DFT results

SrCaP2 (P-62m); ensemble Monte Carlo (on r2SCAN's valleys corrected by HSE06) (remark: still rising where the simulation ends); maximum drift velocity of electrons: 0.458 10⁷ cm/s
Ag2GeTeS2 (Cc), bands: hse06, direction: fastest, kelvin: 300, field: 100, length: 50; ensemble Monte Carlo (on r2SCAN's valleys corrected by HSE06); maximum drift velocity of electrons: 1.46 10⁷ cm/s; field at which electrons reach 90% of their maximum velocity: 16 kV/cm; field at the electrons' peak velocity: 23 kV/cm; fall of the electrons' velocity between the field of its maximum and twice that field: 32 %; drift velocity of electrons at 100 kV/cm: 0.52 10⁷ cm/s; mean energy of electrons at 100 kV/cm: 0.449 eV
Y2ScN3 (P-3m1), bands: hse06, direction: fastest, kelvin: 300, field: 300, length: 50, mass: 0.38; ensemble Monte Carlo (on r2SCAN's valleys corrected by HSE06, with an input set by hand) (remark: with an input chosen by hand, with imaginary phonons left out, still rising where the simulation ends); maximum drift velocity of electrons: 1.96 10⁷ cm/s
Cu2BeGeS4 (I-42m), bands: hse06, direction: fastest, kelvin: 300, field: 100, length: 50, deformation: 0.5; ensemble Monte Carlo (on r2SCAN's valleys corrected by HSE06, with an input set by hand) (remark: with an input chosen by hand); maximum drift velocity of electrons: 1.19 10⁷ cm/s; field at which electrons reach 90% of their maximum velocity: 67 kV/cm; fall of the electrons' velocity between the field of its maximum and twice that field: 11 %; drift velocity of electrons at 100 kV/cm: 1.18 10⁷ cm/s; mean energy of electrons at 100 kV/cm: 0.128 eV; mean velocity of electrons over their first 50 nm at 100 kV/cm: 1.19 10⁷ cm/s
NaAgGa2O4 (P21), bands: hse06, direction: fastest, kelvin: 300, field: 300, length: 50; ensemble Monte Carlo (on r2SCAN's valleys corrected by HSE06) (remark: still rising where the simulation ends); maximum drift velocity of electrons: 2.24 10⁷ cm/s
Zn3BeS4 (I-42m), bands: hse06, direction: fastest, kelvin: 300, field: 100, length: 50; ensemble Monte Carlo (on r2SCAN's valleys corrected by HSE06); maximum drift velocity of electrons: 1.50 10⁷ cm/s; field at which electrons reach 90% of their maximum velocity: 60 kV/cm; fall of the electrons' velocity between the field of its maximum and twice that field: 14 %; drift velocity of electrons at 100 kV/cm: 1.48 10⁷ cm/s; mean energy of electrons at 100 kV/cm: 0.246 eV; mean velocity of electrons over their first 50 nm at 100 kV/cm: 1.70 10⁷ cm/s
iridarsenite (IrAs2) (No. 14), bands: hse06, direction: fastest, kelvin: 300, field: 100, length: 50, height: 0.01; ensemble Monte Carlo (on r2SCAN's valleys corrected by HSE06, with an input set by hand) (remark: with an input chosen by hand, still rising where the simulation ends); maximum drift velocity of electrons: 0.45 10⁷ cm/s
orthorhombic O3 Sr1 Zn2 (No. 71); ensemble Monte Carlo (on r2SCAN's valleys corrected by HSE06) (remark: still rising where the simulation ends); maximum drift velocity of electrons: 2.12 10⁷ cm/s